formula  space group  expt.  functional  result
SnMn2MgO6  R3  -  r2SCAN+U shifted to the HSE06 gap  long-wavelength index of refraction 2.50; high-frequency dielectric constant 6.24; index of refraction n for 589 nm light 3.52; double refraction at long wavelengths 0.002; Δn(589 nm) 0.691; direct absorption onset at α = 1 μm⁻¹ 1.75 eV
chervetite (lead(II) pyrovanadate)  -  size of the birefringence = 0.279 (chervetite, single crystal, at 589 nm)  r2SCAN shifted to the HSE06 gap  long-wavelength index of refraction 2.20; high-frequency dielectric constant 4.83; index of refraction n for 589 nm light 2.28; double refraction at long wavelengths 0.034; Δn(589 nm) 0.047; Abbe's number 20
SnGa4S7  Pmn21  -  r2SCAN shifted to the HSE06 gap  long-wavelength index of refraction 2.37; high-frequency dielectric constant 5.60; index of refraction n for 589 nm light 2.49; double refraction at long wavelengths 0.035; Δn(589 nm) 0.051; Abbe's number 15
AuMgRbTe2  Cmme  -  r2SCAN+rVV10 shifted to the HSE06 gap  long-wavelength index of refraction 2.40; high-frequency dielectric constant 5.76; index of refraction n for 589 nm light 2.58; double refraction at long wavelengths 0.123; Δn(589 nm) 0.125; Abbe's number 9.6
Zr3Y4O12  P-1  -  r2SCAN shifted to the HSE06 gap  long-wavelength index of refraction 1.98; high-frequency dielectric constant 3.93; index of refraction n for 589 nm light 2.02; double refraction at long wavelengths 0.044; Δn(589 nm) 0.047; Abbe's number 44
Mo2K3RbO8  P-3m1  -  r2SCAN shifted to the HSE06 gap  long-wavelength index of refraction 1.72; high-frequency dielectric constant 2.95; index of refraction n for 589 nm light 1.75; double refraction at long wavelengths 0.032; Δn(589 nm) 0.034; Abbe's number 34
K2PuS3  C2/m  -  r2SCAN+rVV10 shifted to the HSE06 gap  long-wavelength index of refraction 2.29; high-frequency dielectric constant 5.24; index of refraction n for 589 nm light 2.63; double refraction at long wavelengths 0.296; Δn(589 nm) 0.603; direct absorption onset at α = 1 μm⁻¹ 1.81 eV
CaMg2S3O12  P63/m  -  r2SCAN shifted to the HSE06 gap  long-wavelength index of refraction 1.58; high-frequency dielectric constant 2.49; index of refraction n for 589 nm light 1.59; double refraction at long wavelengths 0.021; Δn(589 nm) 0.022; Abbe's number 87